Simulation summary

| Formula | Space group | System | Functional | Remark | Result |
|---|---|---|---|---|---|
| IrNi3 | No. 123 | (1 1 0) face, 7.3 Å film | HSE06 | doubtful: the cells may be in different spin or electronic states, so their differences needn't come from the stated change | average DOS within approximately ±0.2 eV of the Fermi level 0.260 states/eV per atom; spin polarisation near the Fermi level -33.97 %; maximum local spin moment 1.181 μB |
| Pt3O4 | Pm-3n | (111) surface, 8.1 Å film | HSE06 | - | average DOS within approximately ±0.2 eV of the Fermi level 0.552 states/eV per atom |
| In3Mg2Y | No. 65 | (1 0 0) face, 6.8 Å film | r2SCAN | doubtful | average DOS within approximately ±0.2 eV of the Fermi level 0.549 states/eV per atom |
| In3Ir2TiZr2 | No. 38 | - | r²SCAN+SOC | - | average DOS within approximately ±0.2 eV of the Fermi level 0.327 states/eV per atom |
| Fe6NiPt5 | No. 71 | (0 0 1) face, 11.2 Å film | PBEsol | - | average DOS within approximately ±0.2 eV of the Fermi level 0.881 states/eV per atom; spin polarisation near the Fermi level -34.51 %; maximum local spin moment 3.061 μB |
| HgTl | No. 221 | (1 1 0) face, 10.6 Å film | SG4 | doubtful | average DOS within approximately ±0.2 eV of the Fermi level 0.466 states/eV per atom |
| CaPb | No. 123 | - | r2SCAN | - | average DOS within approximately ±0.2 eV of the Fermi level 0.350 states/eV per atom |
| CoFe3Mn | No. 44 | (1 1 0) face, 6.0 Å film | PBEsol | doubtful | average DOS within approximately ±0.2 eV of the Fermi level 1.331 states/eV per atom; spin polarisation near the Fermi level -9.31 %; maximum local spin moment 2.448 μB |
| Ag2Te3 | No. 71 | (0 1 0) face, 13.0 Å film | PBEsol | doubtful | average DOS within approximately ±0.2 eV of the Fermi level 0.299 states/eV per atom |
| GeNSc2 | No. 194 | (11-20) face, 8.0 Å film | r2SCAN | - | average DOS within approximately ±0.2 eV of the Fermi level 0.612 states/eV per atom |
| SrZnIn2Sn | I4mm | (100) surface, 4.7 Å film | HSE12s | doubtful | average DOS within approximately ±0.2 eV of the Fermi level 0.528 states/eV per atom |
| GeNb | No. 198 | (0 0 1) face, 10.2 Å film | PBEsol | - | average DOS within approximately ±0.2 eV of the Fermi level 0.516 states/eV per atom |
| Heusler GaNi2Zr | No. 225 | - | r2SCAN | - | average DOS within approximately ±0.2 eV of the Fermi level 0.762 states/eV per atom; mean carrier speed at the Fermi energy 3.331 10⁵ m/s |
| Rh5V4 | - | (100)-oriented film, about 8 Å thick ({110} on the underlying cubic axes), with Ru for the outermost Rh | HSE06 | - | average DOS within approximately ±0.2 eV of the Fermi level 0.553 states/eV per atom |
| LaRhGa | P4/nmm | (100) surface, 4.3 Å film | HSE06 | - | average DOS within approximately ±0.2 eV of the Fermi level 0.837 states/eV per atom |
| Ge2Mg2Rh3 | No. 166 | - | PBEsol | - | average DOS within approximately ±0.2 eV of the Fermi level 0.468 states/eV per atom; Voigt–Reuss–Hill shear modulus 56.40 GPa; Young's modulus E in the Hill approximation 147.4 GPa; C11 252.4 GPa; C12 130.8 GPa; C13 72.23 GPa |